Calculated properties

At the rev-vdW-DF2 on r2SCAN+rVV10 geometries level, the reaction Si-O + H2O → Si-OH + H-O of one molecule with one Si-O bond in amorphous SiO2 (at one 1.63 Å bond picked for a low transition state, with the attacked Si bonded to 4 O, and the leaving O to 2 Si at an angle of 117° to the bond) (remark: barely checked against measurements; a learned potential made the glass; probably about 0.2 eV too low, to judge by coupled cluster on molecules; the attacked bond doesn't fully break) shows an energy of the activated complex relative to the free gas and the bare glass of 0.37 eV and a barrier to reaction from the molecule's energetically most favourable state beside the bond of 0.70 eV.
At the r2SCAN+rVV10 level, h-BN (monolayer, free-standing), defect: Ga_N (remark: depends on the cell's size; not checked against measurements) shows a formation energy when neutral (from solid Ga and N2 gas) of 8.87 eV.
At the ωB97M-V//ωB97X-D3(BJ) level, the reactant complex of the gas-phase reaction MoO2Br2 + SiF(OH)(OSiH3)2 → MoO2(OSiF(OSiH3)2)Br + HBr (singlet; second reactant: a molecular model of a silanol beside a fluoride; surface modeled: silica) (remark: not checked against measurements) shows an enthalpy minus the summed enthalpies of the isolated reactants, all at 298 K of -42.9 kJ mol⁻¹.
At the r2SCAN level, C solute at the Σ9 (221)[1-10] STGB in bcc Mo (GB solute coverage = 1.12 atoms nm⁻²) (remark: this method missed its lab check) shows an impurity segregation energy at its preferred segregation site, relative to its preferred site in bulk molybdenum (negative if bound) of -2.23 eV.
At the HISS + one-dimensional multiphonon theory with HSE06 coupling level, a F<sub>i</sub> center in monoclinic zirconium(IV) oxide (P2<sub>1</sub>/c, no. 14) (total spin moment of 1 μB in the 0 charge state and 0 μB in the -1 charge state, with a metastable structure in the -1 charge state) (remark: such values missed their lab check badly, and real capture can be far faster) shows a σ<sub>n</sub> (direct multiphonon, 300 K, q = 0) of 4.1e-21 cm².
According to PBEsol + Boltzmann transport with a constant mean free path, ZrGa (I41/amd) (r2SCAN structure) (remark: not checked against measurements) has a transverse orbital magnetoresistance ratio averaged over three axes for field times mean free path of 100 T nm of 1.1 %, a transverse orbital magnetoresistance ratio averaged over three axes for field times mean free path of 1000 T nm of 43 %, an orbital magnetoresistance with field parallel to current (average of three axes, B times mean free path = 100 T nm) of 0.43 % and an orbital magnetoresistance with field parallel to current (average of three axes, B times mean free path = 1000 T nm) of 12 %.
According to RPBE on rescaled rev-vdW-DF2 geometries, a single Sn dopant replacing a host atom 1.8 Å under the Ir(100) surface (remark: the same calculation in rev-vdW-DF2 missed its lab check on pure metals; the real surface reconstructs, unlike this one) has a substitution energy E<sub>sub</sub> (Sn from solid α-Sn, Ir to solid Ir) of 0.77 eV and a segregation energy relative to the equivalent site 3.8 Å below the surface (negative if this site is favored) of 0.03 eV.
At the rev-vdW-DF2//r2SCAN+rVV10 level, tetrakis(dimethylamido)hafnium adsorbed on a full inhibitor layer of benzaldehyde (bound by benzaldehyde → C7H5O* + ½ H2; 2.0 per nm²) on bare W(110) (1.48 nm² cell) (remark: not checked against measurements) shows a molecular adsorption energy, E(surface + molecule) − E(surface) − E(molecule) of -0.68 eV.
According to r2SCAN, a Zn atom (neighbours O at 1.94, 1.97, 1.99 and 2.08 Å; nearest metal Ga at 2.77 Å; 3.69 Å from the defect) at an O vacancy (charge +1; the missing O was bonded to 2 In and 1 Ga; nearest metals Ga at 1.8 Å, In at 2.2 Å, In at 2.2 Å, Ga at 3.3 Å and Ga at 3.5 Å) in non-crystalline In–Ga–Zn oxide with [In]:[Ga]:[Zn] = 1:1:2 (remark: not checked against measurements; a learned potential made the glass; it may ionize in a larger cell; the isotropic part lacks core polarization; this form is never the stable one in HSE06) has a Fermi contact term a<sub>iso</sub> for ⁶⁷Zn of 22.5 MHz, a smallest-magnitude principal component of the zinc-67 hyperfine interaction of 21.8 MHz, a principal ⁶⁷Zn hyperfine coupling constant of intermediate magnitude of 22.5 MHz and a ⁶⁷Zn HFC tensor principal value of greatest magnitude of 23.2 MHz.
According to HSE06 + transition-state theory with r2SCAN prefactors, interstitial hydrogen in amorphous InGaZnO<sub>4</sub> (mean value over the sites) (remark: a learned potential made the glass; not checked against measurements; in r2SCAN it would probably ionise first at some sites) has a log10 hopping rate [s⁻¹], easiest (lowest-E<sub>a</sub>) H hop among metals, charge -1, 100 °C of 2.6, a log10 hopping rate [s⁻¹], easiest (lowest-E<sub>a</sub>) H hop among metals, charge -1, 250 °C of 5.6 and a log10 hopping rate [s⁻¹], easiest (lowest-E<sub>a</sub>) H hop among metals, charge -1, 400 °C of 7.3.
According to transition-state theory on rev-vdW-DF2//r2SCAN+rVV10, the reaction [C5HF6O2]* + MoCl5 → Cl* + [C5HF6O2]MoCl4 at a full inhibitor layer of hexafluoroacetylacetone (enol) (bound by Hhfac + NH2* → C5HO2F6* + NH3; 1.7 per nm²), less one molecule per cell, on amorphous Si<sub>3</sub>N<sub>4</sub> with 4.3 NH<sub>2</sub> and 4.3 NH per 100 Å² of surface (1.16 nm² supercell, gas pressure 10 Pa) (remark: not checked against measurements; a higher saddle may lie on the way; its edge-sharing tetrahedra may be unusually reactive; one patch of a glass that a learned potential made; other bonds change too; the slab has a lower form; with estimated vibrations) has a log10(r<sub>net</sub> / s⁻¹) per site at 250 °C, competing reactions neglected of -9.8, a log10(r<sub>net</sub> / s⁻¹) per site at 400 °C, competing reactions neglected of -7.9 and a log10(r<sub>net</sub> / s⁻¹) per site at 550 °C, competing reactions neglected of -6.6.
At the ωB97M-V//ωB97X-D3(BJ) level, the unimolecular gas-phase decomposition of the rearranged SiHClI<sub>2</sub> monocation to SiHI<sub>2</sub> + Cl⁺ (remark: not checked against measurements) shows a 0 K dissociation energy of 8.14 eV.
At the r2SCAN-D4//ωB97X-D3(BJ) level, the gas-phase abstraction Ru(PhEt)(chd) + H → Ru(cyclo[C(CHCH3)CHCHCHCHCH])(chd) + H2 (PhEt: ethylbenzene, chd: 1,3-cyclohexadiene) (remark: the same calculation in ωB97M-V missed its lab check on activation energies) shows a ΔH‡(298 K) relative to separated reactants on the doublet surface of -6.3 kJ mol⁻¹.
According to B2GP-PLYP-D3(BJ)//ωB97X-D3(BJ), dissociative electron ionisation of an isolated PbOF<sub>2</sub> molecule giving neutral PbF<sub>2</sub>, O⁺ and 2 outgoing electrons (remark: not checked against measurements) has a thermochemical threshold E<sub>th</sub>(0 K) of 14.05 eV.
At the r2SCAN level, In<sub>2</sub>O<sub>3</sub> (Ia-3) doped on In sites at an atomic ratio W/(W + In) = 6.25% (1.9×10²¹ cm⁻³) (periodic array of neutral dopants, site beside 6 O, at the undoped r2SCAN lattice, site symmetry 2) (remark: the same calculation in HSE06 missed its lab check; another form is close in energy, and other methods may prefer it) shows a change in optical m* on switching on spin-orbit coupling for the pristine host in the rigid-band approximation (RBA) at the same n-type carrier density of 0.0 %.
At the PBEsol level, randomly located nitrogen interstitial defects (N_i) in tetragonal moly disilicide (I4/mmm, no. 139) (c = 12.2/100 per lattice site) (remark: not fully relaxed) shows a r.m.s. atomic displacement √⟨u²⟩ relative to the lattice sites of 0.26 angstrom, a largest principal strain against the perfect crystal at equal volume (in any cell, uncertain by up to 2 points) of 2.8 %, an average number of Si neighbors per interstitial atom of 2.6 and an average number of Mo neighbors per interstitial atom of 1.7.
At the rev-vdW-DF2 level, CH<sub>3</sub>CCC(CH<sub>3</sub>)O(a) → CH<sub>3</sub>CCCCH<sub>3</sub>(a) + O(a) on RhAl(110)-Al/Rh shows a d(C–O) at the transition state for the bond being cleaved of 1.97 angstrom, a TS imaginary mode frequency with a frozen slab (absolute value) of 389 cm^-1, a transition-state net Bader charge of the adsorbate of -2.11 e and a ZPE correction to E<sub>a</sub>,fwd of -0.08 eV.
At the PBEsol (partly with r2SCAN force constants) + T-matrix and Boltzmann transport level, an Y<sub>B</sub> center in cubic boron monoarsenide (uncharged, Y shifted off its lattice site, akin to an interstitial next to a vacancy, 1E20 defects per cm³) (remark: the same calculation in r2SCAN missed its lab check; from a small supercell, whose images affect the defect strongly) shows a mean inverse phonon lifetime at 1.5 THz from defect-induced force-constant changes alone of 1.2 ns⁻¹, a mean inverse phonon lifetime at 2 THz from defect-induced force-constant changes alone of 4.9 ns⁻¹, a mean inverse phonon lifetime at 3 THz from defect-induced force-constant changes alone of 130 ns⁻¹, a mean inverse phonon lifetime at 4 THz from defect-induced force-constant changes alone of 130 ns⁻¹, a mean inverse phonon lifetime at 6 THz from defect-induced force-constant changes alone of 85 ns⁻¹ and a mean inverse phonon lifetime at 8 THz from defect-induced force-constant changes alone of 85 ns⁻¹.
At the ωB97M-V without VV10//ωB97X-D3(BJ) level, gaseous Cu(OEt) (name: ethoxocopper) (remark: not checked against measurements) shows an isotropic static electronic polarizability of 8.44 Å^3.
According to HSE06 on r2SCAN geometries, a Zn atom (bonded to 4 O; 3.87 Å from the defect) at an O vacancy (charge 0; the missing O was bonded to 3 In and 1 Zn; nearest metals In at 1.7 Å, In at 1.9 Å, Zn at 2.2 Å, In at 2.7 Å and In at 3.5 Å) in amorphous In-Ga-Zn oxide (In:Ga:Zn = 5:1:3) (remark: such values missed their lab check; a learned potential made the glass) has a ⁶⁷Zn quadrupolar coupling constant C_Q of 18.2 MHz.
At the ωB97X-D3(BJ) level, gaseous Ti(NMe2)2(OH)2⁺ (doublet, cation of: bis(dimethylamido)dihydroxotitanium) shows a ZPE correction of 5.158 eV.
At the binary-encounter-Bethe (BEB) theory on Hartree-Fock orbitals with an ωB97M-V threshold level, gaseous Ti(NEt2)2 (name: bis(diethylamido)titanium) (remark: not checked against measurements; Hartree-Fock's electronic state may differ from DFT's) shows a k<sub>iz</sub> (Maxwellian, T<sub>e</sub> = 2 eV) of 1.6e-15 m³/s, a k<sub>iz</sub> (Maxwellian, T<sub>e</sub> = 3 eV) of 8.3e-15 m³/s, a k<sub>iz</sub> (Maxwellian, T<sub>e</sub> = 5 eV) of 4.4e-14 m³/s and a k<sub>iz</sub> (Maxwellian, T<sub>e</sub> = 10 eV) of 2.1e-13 m³/s.
According to HSE06-D3(BJ)//r2SCAN+rVV10, the reaction SiCl4(g) → SiCl3* + Cl* (dissociative adsorption; SiCl3 goes to the Ge atom and Cl to the Si atom) at the two atoms of one dimer (bare Si and bare Ge) on 2×1-reconstructed Si(001), otherwise H-terminated (2.36 nm² supercell) (remark: not checked against measurements) has an adsorption energy before reaction (negative if bound) of -0.57 eV and a reaction energy relative to the separated reactants of -2.61 eV.
At the PBEsol on rescaled r2SCAN geometries level, helium trapped by the copper vacancy in tetragonal copper dialuminide (I4/mcm, no. 140) (He next to 10 Al and 3 Cu, one Al atom moved from its own site to a site of Cu, including the vacancy's formation, He taken from He gas, removed Cu referred to the pure element) (remark: not checked against measurements) shows a solution energy E<sub>sol</sub> excluding zero-point energy of 2.90 eV and a ΔE<sub>sol</sub> (with r2SCAN ZPE correction) of 2.97 eV.